Q: What does r2SCAN give for TbEr(PO4)2 (space group I-4m2)?
A: The electron effective mass is 1.60 mₑ.

Task: estimate the r2SCAN result for cubic perovskite RbZnF₃.
Answer: electron effective mass 0.45 mₑ